{"compound": "ZnSe–In0.3125Al0.25Ga0.4375As heterointerface, pseudomorphic on Ge(110)", "method": "HSE06 + spin-orbit coupling", "remark": "this method failed a lab check: barrier for electrons", "electron barrier from the first layer into the second layer [eV]": -0.000833}
{"compound": "Bi2Te3(0001)/rhombohedral Ga2O3(0001) interface", "method": "r²SCAN+rVV10 with HSE06 band edges", "hole barrier from the film into the substrate [eV]": 1.98, "electron barrier from the substrate into the film [eV]": -2.39}
{"compound": "monolayer WSi2N4 on PdBi2", "method": "r²SCAN+rVV10 with HSE06 band edges", "remark": "this method failed a lab check: a barrier's change between two contacts, against spectra", "electron barrier height [eV]": 0.720, "hole barrier height [eV]": 1.97}
{"compound": "Cmc21 Gd3GaO6(110) on P3121 GeO2(10-10)", "method": "r²SCAN+rVV10 with HSE06 band edges", "remark": "4f levels left out", "hole barrier from the film into the substrate [eV]": 1.79, "electron barrier from the substrate into the film [eV]": 1.68}
{"compound": "Ca(111) deposited on Bi2Te2S(0001)", "method": "r²SCAN+rVV10", "remark": "this method failed a lab check: work of separation", "work of interfacial separation [J m-2]": 2.83}
{"compound": "B6O(10-11)/TiO2(101) (P42/mnm) interface, lattice match 2", "method": "r²SCAN+rVV10 with HSE06 band edges", "hole barrier from the film into the substrate [eV]": 1.47, "electron barrier from the substrate into the film [eV]": 0.901}
{"compound": "Rb2HgO2(001) deposited on BaSnO3(100), lattice match 2", "method": "r²SCAN+rVV10", "work of interfacial separation [J m-2]": 0.490, "shortest nearest-neighbor distance across the interface [Å]": 2.07, "interfacial dipole shift [eV]": -2.08}
{"compound": "Sr0.5Pb0.5SnO3–SrSnO3 heterointerface, pseudomorphic on Sr0.5Pb0.5SnO3(001)", "method": "a dielectric-dependent hybrid + spin-orbit coupling", "hole barrier from the first layer into the second layer [eV]": 1.06, "theoretical band gap E_g of the first layer [eV]": 3.29, "theoretical band gap E_g of the second layer [eV]": 4.22}
{"compound": "TiN(001)/corundum-type Al2O3(0001) interface", "method": "r²SCAN+rVV10", "equilibrium interfacial distance d_0 [Å]": 2.18}
{"compound": "Re(0001) deposited on Ba3As2O8(0001)", "method": "r²SCAN+rVV10", "remark": "this method failed a lab check: work of separation", "work of interfacial separation [J m-2]": 0.908}
{"compound": "CaO(100) deposited on BaNiO3(11-20)", "method": "r²SCAN+rVV10", "work of interfacial separation [J m-2]": 0.827, "shortest nearest-neighbor distance across the interface [Å]": 2.29, "interfacial dipole shift [eV]": -0.429}
{"compound": "vertical AlOCl/WSeTe heterostructure of monolayers", "method": "r²SCAN+rVV10 with HSE06 band edges", "electron barrier from the bottom layer into the top layer [eV]": 1.72}